Computed values

r²SCAN gives B2NP [Pmc21] a computed E_g (direct) of 1.221 eV.
HSE predicts that Ca₂MgY₃Te₃Se₃ [Cm] has a heat of formation of -1.69 eV/atom.
HSE gives yttrium monotelluride [P4/nmm] (at the lattice parameters of ScTe) a density of states within about 0.2 eV of the Fermi energy of 0.441 states/eV per atom and an average Fermi velocity of 5.306 10⁵ m/s.
AM05 gives Ga₃AlP₂As₂ [Pmm2] a mean atomic volume of 21.5 Å³ per atom.
r²SCAN gives the hafnium titanium carbide Hf₂Ti₂C₃ [I4/mmm] a mean atomic volume of 13.0 Å³ per atom.
DFT-LDA predicts that the indium gallium arsenide InGa₂As₃ [P6₃mc] has a heat of formation of -0.25 eV/atom.
SevenNet-0 (machine-learned potential) predicts that the lithium indium rhodium oxide Li₂InRhO₄ [P2/m] has an arithmetic mean of the Voigt and Reuss shear moduli of 31.66 GPa, a Hill-averaged Young's modulus of 86.17 GPa, a Hill-averaged Poisson ratio of 0.361, a polycrystalline longitudinal elastic wave velocity v_l of 5.005 km/s, a polycrystalline transverse sound velocity of 2.335 km/s and a Θ_D (elastic) of 356.7 K.
HSE predicts that the hafnium chromium nitride HfCr₂N [P4/nmm] has a density of states within about 0.2 eV of the Fermi energy of 0.301 states/eV per atom.
PET-MAD-S 1.6 (machine-learned potential) gives Si₂CN₄ [Aea2] (uniaxial [100] strain of +2.4%) an energy relative to the unstrained structure of 3.162 meV atom⁻¹ and an applied uniaxial stress (σ > 0 for tension) of 3.204 GPa.
PET-OMat-S (machine-learned potential) predicts that CdYAsSe [R3m] has an arithmetic mean of the Voigt and Reuss shear moduli of 7.15 GPa, a Hill-averaged Young's modulus of 20.27 GPa, a single-crystal elastic constant C11 of 50.54 GPa, a single-crystal elastic constant C12 of 33.85 GPa, a single-crystal elastic constant C13 of 35.26 GPa and a single-crystal elastic constant C33 of 65.02 GPa.
vdW-DF-C09 gives Ba2NiLi [R3m] a heat of formation of 0.15 eV/atom.
r²SCAN predicts that L12 Pt₃Al (under biaxial strain of -1.6% in the (110) plane) has a density of states within about 0.2 eV of the Fermi energy of 0.628 states/eV per atom, an average Fermi velocity of 4.077 10⁵ m/s, an energy relative to the unstrained structure of 10.04 meV atom⁻¹ and a direction-averaged in-plane stress σ_ip (positive for tension) of -6.839 GPa.
GGA-PBEsol gives AlGa₂PAs₂ [I-4m2] a mean atomic volume of 21.8 Å³ per atom.
OFR2 gives intermetallic ZrTa₂Ru₃ [P4/mmm] (remark: doubtful: it includes the strain energy of another functional's geometry) a heat of formation of -0.41 eV/atom.
DFT-LDA predicts that HfNbZn2 [Fm-3m] (remark: without LO-TO splitting) has a maximum zone-center phonon frequency (no LO-TO splitting) of 198 cm⁻¹.
GFN1-xTB (tight binding) gives Ge₂Sn₃ [R3m] (under biaxial strain of +4.5% in the (0001) plane) a mean atomic volume of 30.9 Å³ per atom.